r2SCAN+rVV10 gives monoclinic Hf2CoNi6(001) surface (C2/m) (d_slab = 11.9 Å) a work function of 5.0 eV.

PBEsol gives the (11-20) surface of AuInBi (P3m1) (9.4 Å film) a work function of 4.3 eV.

HSE06 gives monoclinic Nb3Ni5Sb5(100) surface (C2) (d_slab = 9.2 Å) a work function of 4.5 eV.

v2-sregTM predicts that a (001) film of CsF2 (about 11 Å thick, with Br for the outermost F) has a work function of 5.7 eV.

r2SCAN predicts that orthorhombic BaNiGe(100) surface (Pnma) (d_slab = 5.9 Å) has a work function of 1.7 eV.

vdW-DF3-opt1 predicts that tetragonal ordered W0.5Mo0.5Ge2(110) surface (P4/mmm) (d_slab = 4.7 Å) has a work function of 4.8 eV.

PBEsol predicts that the (110) surface of Ti4Ru5Sn (P4/mmm) (8.7 Å film) has a work function of 4.6 eV.

rev-vdW-DF2 predicts that a 2D form of monoclinic HfZrS3Te (Pm) (1 monolayer) (remark: doubtful) has a work function of 5.1 eV.

LDA predicts that a (101) thin film of Fe2Co2Pd (roughly 11 angstroms thick, using the ordered phase's crystallographic axes, outermost cobalt atoms replaced by platinum) (remark: doubtful: the cells may differ in a second way, such as a distortion that only some of them made, so their differences needn't come from the stated change) has a work function of 5.0 eV.

r2SCAN+SOC gives hexagonal Mg3La3PdAu2(10-10) surface (P-62m) (d_slab = 20.1 Å) a work function of 2.9 eV.

r2SCAN gives trigonal YInSn(11-20) surface (P3m1) (d_slab = 4.6 Å) a work function of 4.3 eV.

r2SCAN gives the (110) surface of TiW3 (Fm-3m) (6.7 Å film) a work function of 4.8 eV.